Calculated properties

HSE06 predicts that a Pb dopant on a Zr site in baddeleyite (zirconia) (charge +1, spin 1/2, about C1 symmetry, nucleus: Zr with 7 O at 2.06 to 2.28 Å, 2.13 Å from the atom with the most spin) has a ⁹¹Zr nuclear quadrupole coupling constant (NQCC) of -22.1 MHz, a quadrupolar asymmetry parameter ηQ of 0.49, a net unpaired spin inside the atomic Voronoi polyhedron of -0.007 electrons, a PAW-sphere s spin population of the atom of -0.001 electrons and a d-orbital spin population in the atom's PAW sphere of -0.006 electrons.